Computed values

1. Cs2LiWF6 (space group Pmmn): HSE calculated least direct gap 3.72 eV